{"formula": "Sr₅Au₂N₂", "sg": "No. 12", "xc": "r2SCAN+rVV10", "Sr 4d PDOS at E_F (states/eV/Sr atom)": 0.23, "Au 5d PDOS at E_F (states/eV/Au atom)": 0.020, "N 2p PDOS at E_F (states/eV/N atom)": 0.29}
{"formula": "Cs₂HgSe₂", "sg": "No. 55", "xc": "r2SCAN+rVV10", "elastic stiffness C44 [GPa]": 11.9, "elastic stiffness C55 [GPa]": 5.1, "elastic stiffness C66 [GPa]": 5.9}
{"formula": "CsMgMoCl6", "sg": "P312", "xc": "r2SCAN+U+rVV10 shifted to the HSE06 gap", "long-wavelength index of refraction": 1.72, "ε_inf": 2.97, "refractive index at 589 nm": 1.76, "static electronic birefringence": 0.007, "birefringence value (Δn) at λ = 589 nm": 0.010, "V_d": 30}
{"formula": "Li2AuNpO6", "sg": "C2/m", "xc": "r²SCAN", "n(O 2p) per atom summed over filled states": 4.6, "mean energy of the filled oxygen 2p states measured from the valence band edge [eV]": -2.77}
{"formula": "Ba₂Cu₂Te₄O₁₁Br₂", "sg": "No. 2", "xc": "r²SCAN", "electron effective mass at 20° from the b axis [mₑ]": 3.2, "electron effective mass at 16° from [110] [mₑ]": 5.2}
{"formula": "Sr₅Ga₅Si", "sg": "No. 187", "xc": "r²SCAN", "interband ε_2 averaged over 800–2500 nm": 22}
{"formula": "PuNBr", "sg": "No. 129", "xc": "r2SCAN+rVV10", "Br NQCC (absolute value) [MHz]": 32.2, "highest Br NQR frequency [MHz]": 16.1}
{"formula": "Sr₃CaPd", "sg": "No. 12", "xc": "r²SCAN", "ΔE_f [eV per atom]": -0.3}
{"formula": "RbAgPu₂S₄", "sg": "No. 63", "xc": "r2SCAN+rVV10", "zz component of the Rb electric-field-gradient tensor in its principal axis system [×10²¹ V/m²]": 1.12, "η_Q(Rb)": 0.94, "Rb NQCC (absolute value) [MHz]": 3.62, "highest Rb NQR frequency [MHz]": 2.06, "zz component of the Ag electric-field-gradient tensor in its principal axis system [×10²¹ V/m²]": -3.55, "η_Q(Ag)": 0.55}
{"formula": "Sr2NiRhCu6", "sg": "R-3", "xc": "r²SCAN", "shear modulus μ [GPa]": 28.4, "Young's modulus of elasticity [GPa]": 76.9, "transverse contraction ratio": 0.35, "density [g/cm3]": 6.77, "bulk modulus of elasticity [GPa]": 87.1, "universal anisotropic index": 1.3}
{"formula": "La5Pd2Au2", "sg": "Cmce", "xc": "r²SCAN", "zz component of the Pd electric-field-gradient tensor in its principal axis system [×10²¹ V/m²]": 6.57, "η_Q(Pd)": 0.40, "Pd NQCC (absolute value) [MHz]": 105, "highest Pd NQR frequency [MHz]": 30.5}
{"formula": "ordered CsTe₀.₅S₀.₅", "sg": "No. 62", "xc": "r2SCAN+rVV10", "NN Te–S separation [Å]": 2.52, "NN Cs–S separation [Å]": 3.44}
{"formula": "Zr3TiIn", "sg": "Cmcm", "xc": "r²SCAN", "bulk modulus [GPa]": 99}
{"formula": "KAgMnBr₆", "sg": "No. 149", "xc": "r2SCAN+U+rVV10", "NN Mn–Br separation [Å]": 2.64, "NN Ag–Br separation [Å]": 2.67, "NN K–Br separation [Å]": 3.22}
{"formula": "AgHgI", "sg": "No. 6", "xc": "r2SCAN+rVV10", "electron density-of-states effective mass [mₑ]": 0.47, "effective conduction band density of states (300 K) [cm⁻³]": 8.1e+18, "energy distance from the lowest conduction band to the next [eV]": 1.12, "effective mass of a hole (m*_h) [mₑ]": 1.0, "DOS effective mass m*_DOS (holes) [mₑ]": 2.7, "effective DOS N_v (T = 300 K) [cm⁻³]": 1.1e+20}
{"formula": "Ba₃V₂O₃S₄", "sg": "No. 173", "xc": "r²SCAN", "average QTAIM atomic volume of Ba [Å3]": 26.2, "average QTAIM atomic volume of V [Å3]": 8.9, "average QTAIM atomic volume of O [Å3]": 16.8, "average QTAIM atomic volume of S [Å3]": 30.4}